Simulation summary

Calculations on wurtzite-stannite copper zinc silicon sulfide with HSE yield a calculated band gap of 2.68 eV. When it is measured, the band gap is 2.94 eV (orthorhombic, wurtzite-derived).
Calculations on LuIrBr (#164) with r²SCAN+rVV10 yield a calculated band gap of 0.00 eV.
With HSE, we obtain for Ag16ScGa15Se24S8 (#1) a calculated band gap of 1.69 eV.
Calculations on LiGa3As2Te2 (P-4m2) with HSE yield a calculated band gap of 1.47 eV.
Calculations on Tb4CBi2 (#139) with r²SCAN (remark: 4f levels left out) yield a calculated band gap of 0.00 eV.
With DD-r²SCANH with spin-orbit coupling, we obtain for Cu2O (Pn-3m) a calculated band gap of 1.73 eV. In the lab, it shows a band gap of 2.17 eV (cuprite).
With r²SCAN+rVV10, we obtain for Ge3F8 (P21/c) a calculated band gap of 5.02 eV.
Calculations on Ag5Hg4P8Cl5 (#12) with HSE yield a calculated band gap of 1.95 eV.
With HSE, we obtain for Ta5N6 (#193) a calculated band gap of 0.00 eV.
With r²SCANh, we obtain for Mg2TiO4 (P4122) a calculated band gap of 4.94 eV.
With r²SCAN+rVV10, we obtain for Pb3TeSe2 (#164) a calculated band gap of 0.74 eV.
With HSE06+D3, we obtain for Sb4As2Se3 (#164) a calculated band gap of 0.00 eV.
With HSE, we obtain for Bi16GeO19(SO3)7 (#1) a calculated band gap of 3.74 eV.
Calculations on MgCd2Te3 (#9) with G0W0 with spin-orbit coupling yield a calculated band gap of 2.27 eV.
Calculations on In24V7AsO56 (#42) with r²SCAN yield a calculated band gap of 1.86 eV.
Calculations on Zr3O (R32) with r²SCAN+rVV10 yield a calculated band gap of 0.00 eV.
Calculations on Sc2HfO5 (#62) with HSE yield a calculated band gap of 5.02 eV.
Calculations on Cu3TaTe4 (P-43m) with HSE yield a calculated band gap of 1.72 eV.
With HSE, we obtain for Na2B2Se7 (#15) a calculated band gap of 2.48 eV.
Calculations on MgSnP2 (I-42d) with an optimally tuned hybrid with spin-orbit coupling yield a calculated band gap of 2.25 eV.
Calculations on PuCoSi2 (#11) with r²SCAN yield a calculated band gap of 0.00 eV.
With HSE, we obtain for ZnAlSbTe (#25) a calculated band gap of 1.34 eV.
Calculations on AgI (F-43m) with r²SCAN+rVV10 yield a calculated band gap of 1.74 eV. Experimentally, AgI (F-43m) has a band gap of 2.8 eV (zincblende).
With HSE, we obtain for pyrargyrite silver thioantimonite (#161) a calculated band gap of 1.46 eV. Measurements on it find an optical gap of 1.93 eV (pyrargite, single crystal, 300 K, absorption edge).